Cr2LiIO6 (R3, #146) by vdW-DF-cx -> computed VBM–CBM gap 0.78 eV
PbCa4Te5 (I4/mmm, #139) by HISS -> computed VBM–CBM gap 1.87 eV
Hg2MgSe3 (Imm2, #44), (1 0 0) slab, 10.8 Å thin film by r2SCAN+D3(BJ) -> computed VBM–CBM gap 1.32 eV
Bi3Sb3Se4S2Te3 (P1) by vdW-DF-C09 -> computed VBM–CBM gap 0.74 eV